Computed values

Si-doped BP (F-43m, 6.7×10²⁰ cm⁻³, 1.56% of B sites substituted), periodic array of neutral dopants, at the undoped r2SCAN lattice, no spin-orbit coupling / r2SCAN (remark: not checked against measurements) / root-mean-square matrix element for electron scattering by dopants, multiplied by the cell volume, at wavevector transfer 0.69 Å⁻¹ and 0.04 eV from the band edge 13 eV Å³
formation of CH3SiH(CH3)SiCl2CH3 from SiH(CH3)3 and SiCl2 via gas-phase insertion / PBE0-D3(BJ)//ωB97X-D3(BJ) (remark: the same calculation in ωB97M-V missed its lab check on activation energies) / activation enthalpy ΔH‡ at 298 K for the singlet pathway from isolated reactants 78.4 kJ/mol
hydroxylated α-Al2O3(0001) surface with 15.3 bridging OH groups per nm², band of the bend of OH bonded to two Al (the higher in wavenumber of 2 such; 5 modes per cell) at the reacting site before the step O-H* + RuCp2 → O-Ru(C5H5)* + CpH, 1.4 nm² cell / r²SCAN+rVV10 (remark: such values missed their lab check in r2SCAN+rVV10) / mean harmonic wavenumber weighted by IR intensity 932 cm^-1 / harmonic vibrational frequency upon H-to-D isotopic substitution 699 cm^-1
amorphous Y2Si2O7, reaction Y-O + NH3 → Y-NH2 + H-O of one molecule with one Y-O bond, mean over 3 typical bonds / PBE0-D3(BJ) on r²SCAN+rVV10 geometries (remark: the same calculation in r2SCAN+rVV10 missed its lab check on reaction energies; a learned potential made the glass; the search is unsure in glasses with a metal; at some sites the attacked bond doesn't fully break) / ΔE_rxn (vs. free molecule + empty glass, negative = favourable) 1.56 eV
transition state in the aqueous cleavage of the Si-H bond of SiH(SiH3)2-H (a cluster model of silicon) by HF, 1 further explicit water, etchant at 1 mol/L, direct path with no adduct; at this point: Si-F forms, Si-H breaks and H transfer / B3LYP-D4/C-PCM / r(Si–H_leaving) 1.593 angstrom / magnitude of the imaginary vibrational frequency 136 cm^-1 / r(Si–F, forming) 1.736 angstrom / angle between the incoming and leaving groups at the reaction center 83 deg
Pr-doped, O-deficient tetragonal HfO2 (P42/nmc) with Pr on 6.25% of cation sites and compensating vacancies on 1.56% of O sites, stress-free, one quasi-random Hf30Pr2O63 cell / HSE06 on r²SCAN+rVV10 geometries (remark: not checked against measurements; the tetragonal cell is distorted, and is tetragonal only on average; 4f levels left out) / top of the occupied states relative to that of the polar Pca2_1 phase, anion-aligned -0.03 eV / ΔEC relative to the polar Pca21 phase (aligned at the anions) 0.95 eV
reaction Al(C2H5)* → Al* + C2H5* on Al-terminated Al3Ti(110) precovered with 10.7 C per nm², 1.4 nm² cell / rev-vdW-DF2 (remark: this method missed its lab check on clean surfaces' barriers; the surface itself rearranges; the layer has a lower arrangement that the search missed; may include a further rebuilding of the surface) / reaction barrier measured from the adsorbed reactant 0.75 eV
gas-phase protolysis TaH2(CH3O)Cp2 + CH3OH → TaH(CH3O)2Cp2 + H2 / transition-state theory with Eckart tunneling on r²SCAN-D4//ωB97X-D3(BJ) (remark: the same calculation in ωB97M-V missed its lab check on rates; part of the path wasn't followed, so the barrier may be higher) / common logarithm of the high-pressure limiting rate coefficient in cm³ molecule⁻¹ s⁻¹ at 100 °C -23.1 / common logarithm of the high-pressure limiting rate coefficient in cm³ molecule⁻¹ s⁻¹ at 200 °C -21.3 / common logarithm of the high-pressure limiting rate coefficient in cm³ molecule⁻¹ s⁻¹ at 300 °C -20.1 / common logarithm of the high-pressure limiting rate coefficient in cm³ molecule⁻¹ s⁻¹ at 400 °C -19.2
zinc-blende ZnTe, N–vacancy complex (N_Te–Va_Te), charge +1, Cs symmetry, local vibrational mode: the 4th highest of 6 found about its light atoms, mostly of atoms other than the defect's N / r2SCAN (remark: the structure may be metastable in r2SCAN; further local modes may be missing) / mode KE fraction on one Zn (1.93 Å from defect N) 0.29 / fraction of the mode's kinetic energy on a Zn atom 1.99 Å from the defect's N atom (larger fraction of 2 such atoms) 0.23 / kinetic energy fraction of the mode localized on the smaller contributor of the 2 Zn neighbors at 1.99 Å from the defect N 0.23 / mode KE fraction on one Zn (2.01 Å from defect N) 0.19
ordered Hf0.5Zr0.5O2 [Pc, No. 7], Y–H complex (Y_Hf–H_i), polar orthorhombic phase, Hf and Zr in alternate (001) planes, charge -1, spin 1/2, about C1 symmetry, nucleus: O with 1 H at 1.02 Å, 1 Hf at 2.11 Å, 1 Zr at 2.24 Å and 1 Y at 2.38 Å, 3.44 Å from the atom with the most spin / r²SCAN on HSE06 geometries (remark: this charge is never the stable one; in a test radical the isotropic part was over 25% off the all-electron value) / ¹⁷O isotropic hyperfine coupling constant -90.7 MHz / anisotropic part b of the ¹⁷O hyperfine interaction (A∥ = a_iso + 2b) -11.3 MHz
V_Ga near the interface of pseudomorphic Al0.25Ga0.75N on GaN(0001), 4.2 Å into the Al0.25Ga0.75N from interface 1, the Ga face, (0001), of GaN against Al0.25Ga0.75N, at a site bonded to 4 N / TASK (remark: one site in one model; a metastable level in HSE06; the defect moves or rebonds away from this site; not converged with the cell's size; the same calculation in HSE06 missed its lab check) / thermodynamic charge transition level ε(+3/+2) referenced to the GaN valence band maximum 0.53 eV
amorphous In-Zn oxide (In:Zn = 1:5), 11 O atoms (those within 4 Å of the defect) at an O vacancy (charge +2; the missing O was bonded to 4 Zn; nearest metals Zn at 1.9 Å, Zn at 2.0 Å, Zn at 2.1 Å, Zn at 2.9 Å and Zn at 3.3 Å) / r2SCAN (remark: not checked against measurements; a learned potential made the glass; without the cell's charged background, about 0.2 eV higher per unit of positive charge) / mean initial-state chemical shift in O 1s binding energy with respect to the same sites in the defect-free host 0.08 eV
near-interfacial V_O in Si0.75Ge0.25(001)/SiO2/HfO2 (Si0.75Ge0.25 pseudomorphic to Si), 2.5 Å into the amorphous SiO2 from interface 1, the upper (001) face of Si0.75Ge0.25 against SiO2, at a site bonded to 2 Si / HSE06 (remark: one site in one model; this method missed its lab check) / effective correlation energy U_eff at charge state +1 -2.08 eV
reaction Rh(CH2CHCH2)(CO)2* → Rh(CO)2* + CH2CHCH2* on Si-terminated MnP-type RhSi(011) (axes b < a < c) precovered with 20.2 Rh per nm², 1.58 nm² cell / r²SCAN+rVV10//rev-vdW-DF2 (remark: the same calculation in rev-vdW-DF2 missed its lab check on clean surfaces' barriers; the surface itself rearranges) / energy of the activated complex relative to the reactant in the gas phase -5.01 eV / coverage-induced shift of the transition-state energy from its clean-surface value, both relative to the gas phase -2.01 eV
SiH2(NEt2)2 adsorbed on a free monolayer of WSe2, coverage 0.66 per nm², intact / r²SCAN+rVV10 / min. nonbonded d(H···Se), H in adsorbate, Se in surface 3.01 angstrom
an extra Br atom in amorphous Ti37Al27C36, in one cell, at the highest saddle of the easiest endless path, with nearby atoms Al 2.35, Ti 2.44, Al 2.60, Ti 2.64, Al 2.69 Å away, without zero-point energy / PBEsol on rescaled r²SCAN geometries (remark: not checked against measurements; a most stable site has a host atom moved to another place, and a lower one may have been missed; for H in metallic glasses such barriers are mostly above the measured ones; a learned potential made the glass) / diffusion activation energy 4.20 eV
clean Ni(111) single-crystal surface, ordered monolayer of the alkyne C20H38 (R-C≡CH → RCC* + ½ H2, R = octadecyl), 5.5 molecules per nm², 2 per cell / r²SCAN+rVV10 on rev-vdW-DF2 geometries (remark: this kind of calculation missed its lab check; such changes were mostly too negative) / work function shift relative to the uncoated surface -1.29 eV
gaseous GaF(NH2), name: amidofluorogallium / binary-encounter-Bethe (BEB) theory on G0W0 levels//ωB97X-D3(BJ) (remark: not checked against measurements) / electron energy at which the ionization cross section peaks 90 eV
aqueous cleavage of the Si-O bond of Si(CH3)2-O in the ring Si(CH3)2O(SiH2O) (a cluster model of a low-k organosilicate) by OH⁻, 3 further explicit waters, etchant at 1 mol/L, direct path with no adduct / ωB97M-V/SMD//B3LYP-D4 (remark: this method missed its lab check; the change with temperature is unreliable) / largest free energy barrier at 80 °C measured from the reactants or any preceding minimum 46.8 kJ/mol / log10 of the Eyring rate constant per bond (s⁻¹) at 80 °C and 1 M etchant 5.9
interstitial O near the interface of amorphous SiO2 on amorphous InGaZnO4, 5.7 Å into the amorphous InGaZnO4 from interface 1, bonded to 1 In + 1 O + 1 Zn at charge +2, bonded to 2 Ga + 1 In + 1 Zn at charge -2 / TASK (remark: one site in one model; the glass itself may hold the carrier; includes a wider rearrangement of the stack; the defect moves or rebonds away from this site; not converged with the cell's size; its depth differs with its charge; the same calculation in HSE06 missed its lab check) / (0/-2) charge transition level above the VBM of amorphous InGaZnO4 0.92 eV
atomic C adsorbed on Si-terminated tetragonal WSi2(112) precovered with 4.8 Cl per nm², 1.24 nm² cell / RPBE//rev-vdW-DF2 (remark: the same calculation in rev-vdW-DF2 missed its lab check on clean surfaces; the surface itself rearranges) / shift in adsorption energy vs. the clean surface (positive if weaker) 0.28 eV
the aqueous cleavage of the Si-O bond of Si(CF3)(OH)2-OSiH3 (a cluster model of a low-k film or a silane's monolayer) by F⁻, 3 further explicit waters, etchant at 1 mol/L, associative path / PBE0-D3(BJ)/SMD//B3LYP-D4 (remark: this method missed its lab check) / largest free energy barrier at 25 °C measured from the reactants or any preceding minimum 69.3 kJ/mol / log10 of the Eyring rate constant per bond (s⁻¹) at 25 °C and 1 M etchant 0.6
alpha-quartz GeO2, Ti_i diffusion, path: the lowest for long-range travel, charge +2 / r2SCAN (remark: a doubtful electronic state; not checked against measurements) / Em(ΔV/V0 = -1.5%, hydrostatic strain) 2.249 eV / Em(ΔV/V0 = +1.5%, hydrostatic strain) 2.350 eV / migration energy at +2% biaxial strain in the (001) plane 2.455 eV / migration energy at -1% strain under uniaxial stress along [100], most favorable orientation 2.280 eV / migration energy at +1% strain under uniaxial stress along [100], most favorable orientation 2.332 eV
(10-10) face of GaN with one F adsorbed on each topmost Ga site and one H on each topmost N site, etch step *NH + HI(g) → I (on 1 Ga) + *NH-H (HI splitting its H-I bond), 0.99 nm² cell / RPBE//r²SCAN+rVV10 (remark: not checked against measurements) / activation energy from the adsorbed state 2.25 eV / saddle-point energy relative to the separated-reactant asymptote 2.28 eV / Ea,rev 0.58 eV / overall activation barrier ΔE‡ (largest uphill difference between any state and a subsequent one) 2.28 eV
aqueous cleavage of the Si-N bond of Si(OSi(OH)3)(OH)2-NHSiH3 (a cluster model of nitride with silica on it) by F⁻ with NH4⁺, 3 further explicit waters, etchant at 1 mol/L, its parts already together, associative path / LC-ωPBE-D3(BJ)/SMD//B3LYP-D4 (remark: this method missed its lab check) / ΔGPC relative to isolated reactants (T = 25 °C) -4.9 kJ/mol
elementary step HCOOH* ⟶ COOH* + H* on a Ru(10-15) surface precovered with 4-isopropyltoluene at 0.6 nm⁻², 1.69 nm² cell, cymene: p-cymene / rev-vdW-DF2 (remark: not checked against measurements; an adsorbed state may be short-lived; the search may have missed a lower arrangement of the layer) / ΔE of reaction with adsorbates at infinite separation -0.60 eV
monoclinic HfO2, Sr–Cu complex (Sr_Hf–Cu_i), charge +2, spin 1/2, about C1 symmetry, nucleus: O with 2 Hf at 2.04 to 2.08 Å, 1 O at 2.09 Å and 1 Sr at 2.37 Å, with the most spin / HSE06 / spin-up minus spin-down p occupation in the atom's PAW sphere 0.488 electrons
hexagonal La2O3, Ta_i diffusion, path: the lowest for long-range travel within one plane, charge +2 / r2SCAN (remark: a rival form or path lies close; the supercell may bias an open shell's anisotropy; not checked against measurements) / lowest principal component of the activation elastic dipole tensor, transition state minus the orientation average of the ground state (positive if the crystal expands) 8.2 eV / intermediate principal component of the activation elastic dipole, saddle point minus orientation-averaged ground state (positive if it expands the crystal) 11.5 eV / highest principal value of the activation elastic dipole tensor (saddle point minus orientation-averaged ground state, positive for expansion) 14.4 eV
β-Si3N4 (0001) facet functionalized with NH2 at 6.0/nm² and NH at 6.0/nm², C atom (in a molecule with no bond to the surface; bonded to 2 C and 2 Co) of intact adsorbed dicobalt hexacarbonyl tert-butylacetylene, coverage 0.67 per nm² / HSE06 ΔSCF on r²SCAN+rVV10 geometries (remark: not checked against measurements; less sure, as electrons probably drifted into a level that the hole pulls down) / core-level C 1s binding-energy shift (relative to C bonded to 2 C and 2 Co in gaseous CCTBA) -0.94 eV
Nb2N [P-31m, No. 162], Na diffusion via vacancies, on Nb's site, paired with a vacancy of Nb / optB86b-vdW on r²SCAN geometries (remark: the same calculation in r2SCAN missed its lab check) / extrinsic diffusion activation energy (fixed vacancy concentration) 3.19 eV
the reactant complex of the gas-phase reaction MoCp2 + Si(OOH)(OSiH3)3 → MoH(OOSi(OSiH3)3)Cp2, triplet; second reactant: a molecular model of a hydroperoxide; surface modeled: silica / PBE0-D3(BJ)//ωB97X-D3(BJ) (remark: not checked against measurements) / enthalpy at 298 K with respect to the infinitely separated reactants -47.8 kJ/mol
bare monoclinic WO3(001), ligand transfer O* + SO2Cl2 → O-SO2Cl* + Cl*, which hands Cl to a top W atom (originally bonded to 5 O), 1.08 nm² cell / r²SCAN+rVV10 (remark: not checked against measurements) / activation energy from the adsorbed state 1.87 eV / saddle-point energy relative to the separated reactants 1.05 eV / reverse reaction barrier 2.27 eV / Ea,overall (largest rise from any state to a later one) 1.87 eV